First-principles data

α-cristobalite SiO₂(101) surface with 4.9 single silanol groups per nm², band of the antisymmetric C-H stretch of CH3 bonded to C (4 modes per cell) at the reacting site after the step O-H* + Hf(MeCp)2Me(OMe) → O-Hf(MeCp)2Me* + MeOH, cell area 1.6 nm² by PBEsol (remark: not checked against measurements; the product may have lower forms; rough, from few k-points) -> infrared intensity (per cell, summed over both in-plane directions) 19 km/mol